Computed values

With RPBE on rescaled r²SCAN geometries, we obtain for a self-supporting film (orientation (111), thickness 1.19 nm) of gold (space group Fm-3m) (5 atomic layers, with 6.8 N atoms/nm² adsorbed in an ordered layer on the top face) (remark: not checked against measurements) an adsorption energy per N atom (against ½ N2, negative if bound, without zero-point energy) of 2.92 eV.